DFT results

Within PBEsol, trigonal MoNbCN in P3m1 is found to have a Debye temperature ΘD from the average sound velocity of 782.6 K.
Within r2SCAN, B2 ScRu in Pm-3m is found to have a Debye temperature ΘD from the average sound velocity of 362.1 K.
MoGeC2 in R3m was studied in PBEsol, where its Debye temperature ΘD from the average sound velocity equals 514.9 K.
Within PBEsol, hexagonal CdS (pressurized to 3 GPa) is found to have a Debye temperature ΘD from the average sound velocity of 199.4 K. Experiment gives CdS (P63mc) at ambient pressure a Debye temperature of 219 K.
Within PBEsol, K2ClF in P4/mmm is found to have a Debye temperature ΘD from the average sound velocity of 269.8 K.
Within LDA, tetragonal tantalum hafnium carbide TaHfC2 in P4/mmm (with the lattice vectors of TaNbC2) is found to have a Debye temperature ΘD from the average sound velocity of 624.9 K.
Within PBEsol, rhombohedral ordered Mg0.5Zn0.5Se in R3m is found to have a Debye temperature ΘD from the average sound velocity of 250.5 K.
Within LDA, tetragonal intermetallic NiIr3 in P4/mmm is found to have a Debye temperature ΘD from the average sound velocity of 441.3 K.
Within PBEsol, TiTaSi2 in R-3m is found to have a Debye temperature ΘD from the average sound velocity of 339.7 K.
Within r2SCAN, tetragonal intermetallic Nb2MoRu in P4/mmm is found to have a Debye temperature ΘD from the average sound velocity of 417.8 K.
Within PBEsol, rhombohedral ordered AlAs0.5P0.5 in R-3m is found to have a Debye temperature ΘD from the average sound velocity of 459.1 K.
Within PBEsol, orthorhombic tantalum vanadium carbide Ta3VC4 in Cmmm is found to have a Debye temperature ΘD from the average sound velocity of 637.5 K.